{"formula": "Mo2C (molybdenum hemicarbide)", "sg": "#60", "case": "Ag substitutional on C (AgC), chemical potentials bounded by the elemental phases or spontaneous vacancy formation, competing compounds not considered", "xc": "RPBE on r2SCAN geometries", "remark": "not checked against measurements", "Ag impurity formation energy in the Mo-rich limit, referenced to bulk Ag [eV]": 6.77, "Ag impurity formation energy in the C-rich limit, referenced to bulk Ag [eV]": 7.31}
{"formula": "MoC (molybdenum monocarbide)", "sg": "#187", "case": "Zn substitutional on C (ZnC), chemical potentials bounded by the elemental phases or spontaneous vacancy formation, competing compounds not considered", "xc": "PBEsol on r2SCAN geometries", "remark": "not checked against measurements", "Zn impurity formation energy in the Mo-rich limit, referenced to bulk Zn [eV]": 5.25, "Zn impurity formation energy in the C-rich limit, referenced to bulk Zn [eV]": 5.70}
{"formula": "Ti5Si3 (pentatitanium trisilicide)", "sg": "#193", "case": "Bi substitutional on Si (BiSi), chemical potentials bounded by the elemental phases or spontaneous vacancy formation, competing compounds not considered", "xc": "optB86b-vdW on r2SCAN geometries", "remark": "not checked against measurements", "Bi impurity formation energy in the Ti-rich limit, referenced to bulk Bi [eV]": 0.13, "Bi impurity formation energy in the Si-rich limit, referenced to bulk Bi [eV]": 2.20}
{"formula": "CoSi2 (cobalt disilicide)", "sg": "#225", "case": "Ca substitutional on Co (CaCo)", "xc": "r²SCAN", "remark": "not checked against measurements", "solution energy of Ca relative to bulk Ca and bulk Co [eV]": 4.66}
{"formula": "Ti2AlN", "sg": "P63/mmc", "case": "Cd on Ti's site", "xc": "r²SCAN", "remark": "not checked against measurements", "solution energy of Cd relative to bulk Cd and bulk Ti [eV]": 3.60}
{"formula": "Ru2Al3", "sg": "I4/mmm", "case": "Ga on Ru's site", "xc": "PBEsol on r2SCAN geometries", "remark": "not checked against measurements", "solution energy of Ga relative to bulk Ga and bulk Ru [eV]": 1.61}
{"formula": "trigonal Nb2N", "sg": "P-31m, trigonal", "case": "Au substitutional on N, most favorable crystallographically distinct site", "xc": "RPBE on r2SCAN geometries", "remark": "not checked against measurements", "E_sol(Au) vs. bulk Au and N2 [eV]": 7.39}
{"formula": "amorphous La2Si2O7 network", "case": "one Ar atom, energetically preferred site in one glass model, centered 2.51 Å from the nearest atom of the unperturbed network, closest approach Ar–O at 2.65 Å", "xc": "r2SCAN on r2SCAN+rVV10 geometries", "remark": "not checked against measurements; a learned potential made the glass", "incorporation energy E_inc (free-gas reference, negative means bound) [eV]": 0.94}